DFT results

- AgAsSr [P63/mmc, hexagonal]: HSE06 hybrid DFT calculated largest energy gap near the Fermi level 0.394 eV, calculated occupied-unoccupied gap 0.394 eV
- Al2GaIn5Te8 [C2, monoclinic]: PET-OMat-S (machine-learned potential) K0 19 GPa
- GeO2 (germanium dioxide) [P63/mmc, hexagonal]: DFT (PBEsol) ΔHf -1.47 eV per atom; vs experiment: GeO2 (phase not stated): formation enthalpy = -580 kJ/mol (298 K)
- Al2As3Ga [Imm2, orthorhombic]: HSE06 hybrid DFT calculated band gap 2.11 eV
- CIn2Te [R3m, rhombohedral], (11-20) facet, film 6.0 angstroms in thickness: PBE+D3(BJ) E_vac − E_VBM 4.63 eV
- GaIn2P3 [I-4m2, tetragonal], neutral Ga-on-In antisite defect, (001) biaxial strain ε = -1% (indexed on the ordered crystal's axes), 30 atoms per cell, elemental reference states: PET-OMat-S (machine-learned potential) defect formation enthalpy ΔHf -0.43 eV
- body-centered cubic tungsten: AM05 density of states within about 0.2 eV of the Fermi energy 0.438 states/eV per atom, average electron speed at the Fermi level 8.404 10⁵ m/s
- Ag3Cd [P63/mmc, hexagonal], (0001) facet, film 9.6 angstroms in thickness: DFT (PBEsol) average nearest-neighbor distance ⟨dNN⟩ 2.880 Å, separation of the film's two opposite outermost atomic planes 7.365 Å, separation of the closest pair of atoms 2.869 Å
- NbWSSe3 [P3m1], As substituting for Se (site 3 of 6), 4.17% As: GFN1-xTB (tight binding) (remark: doubtful: the cells may differ in a second way, such as a distortion that only some of them made, so their differences needn't come from the stated change) density of states within about 0.4 eV of the Fermi energy 0.632 states/eV per atom
- InSn [P63/mmc], (10-10) surface, 12.0 Å film: r2SCAN meta-GGA E_surf 0.44 J m⁻²
- epsilon-Cu3Sn [Pmmn], (100) surface, 6.4 Å film: DFT-LDA (remark: doubtful: it includes the strain energy of another functional's geometry) E_surf 1.54 J m⁻²
- LiBiO3 (lithium bismuthate) [R-3, rhombohedral]: DFT-LDA K0 80 GPa